Simulation summary

Q: What does r2SCAN meta-GGA give for a Cl-for-O substitution next to the H interstitial in corundum (aluminum oxide)?
A: The binding energy E_b (isolated defects minus complex) for Cl_O[+1] + H_i[+1] → (Cl_O-H_i)[+2] is 0.23 eV and the binding energy E_b (isolated defects minus complex) for Cl_O[+1] + H_i[-1] → (Cl_O-H_i)[0] is 0.85 eV.

Task: estimate the HSE06 hybrid DFT result for O on C's site next to interstitial N in 4H-SiC (P63mc) (remark: O_C–N_i(+1) can rearrange into a lower defect; O_C–N_i can rearrange into a lower defect; N_i can rearrange into a lower defect).
Answer: binding energy E_b (isolated defects minus complex) for O_C[+2] + N_i[-1] → (O_C-N_i)[+1] 2.95 eV

Task: estimate the r2SCAN meta-GGA result for a substitutional Sb impurity next to the Cl interstitial in diamond cubic silicon (remark: Sb_Si–Cl_i(+2) is lower with its parts further apart).
Answer: binding energy E_b (isolated defects minus complex) for Sb_Si[+1] + Cl_i[+1] → (Sb_Si-Cl_i)[+2] -0.43 eV

Task: estimate the PBE0 result for a Mg-for-Si substitution next to a S-for-O substitution in α-quartz silica (P3221) (remark: the host may rearrange around Mg_Si(0)).
Answer: binding energy E_b (isolated defects minus complex) for Mg_Si[0] + S_O[0] → (Mg_Si-S_O)[0] 4.00 eV